{"compound": "tetragonal B2NP", "space_group": "P-4m2, No. 115", "method": "PBEsol", "formation energy [eV/atom]": -0.38}
{"compound": "monoclinic Ir3Ni2", "space_group": "C2/m, No. 12", "method": "PET-OMat-S (machine-learned potential)", "lowest optical phonon at the zone centre (negative if imaginary) [cm⁻¹]": 125.4}
{"compound": "tetragonal V5Pd", "space_group": "P4/mmm, No. 123", "method": "r²SCAN", "density of states within about 0.2 eV of the Fermi level [states/eV per atom]": 1.009, "shear modulus (Hill average) [GPa]": 33.99, "Young's modulus (Hill average) [GPa]": 96.47, "elastic constant C11 [GPa]": 285.2, "elastic constant C12 [GPa]": 165.1, "elastic constant C13 [GPa]": 147.9}
{"compound": "cubic Cs2LiAlCl6", "space_group": "Fm-3m, No. 225", "method": "DD-RSH-CAM", "theoretical smallest direct gap [eV]": 7.060}
{"compound": "MgNb2Ni3", "space_group": "P4/mmm", "system": "+0.8% biaxial strain in the (001) plane", "method": "HSEsol", "remark": "without LO-TO splitting", "highest zone-center phonon frequency [cm-1]": 291}
{"compound": "tetragonal TaNbPd", "space_group": "P4/nmm, No. 129", "method": "PBEsol", "resistivity times mean free path, ρλ (in the basal plane) [10⁻¹⁶ Ω m²]": 8.296, "resistivity times mean free path, ρλ (along c) [10⁻¹⁶ Ω m²]": 17.43, "Poisson's ratio (Hill average)": 0.353, "longitudinal speed of sound in a polycrystal [km/s]": 4.856, "transverse speed of sound in a polycrystal [km/s]": 2.316, "elastic Debye temperature [K]": 304.3}
{"compound": "rhombohedral Cs2SN2", "space_group": "R-3m, No. 166", "method": "r²SCAN", "density [g/cm³]": 3.722, "mean distance to the nearest neighbour [Å]": 2.454, "lattice constant a [Å]": 5.804, "lattice constant c [Å]": 14.95, "mean distance from the S site to its 14 nearest neighbours [Å]": 3.724}
{"compound": "orthorhombic ordered In0.5Ga0.5S", "space_group": "Pmn2_1, No. 31", "system": "under uniaxial strain of -0.8% in the [010] direction", "method": "r²SCAN", "energy relative to the unstrained cell [meV/atom]": 0.417, "uniaxial stress, positive in tension [GPa]": -0.720}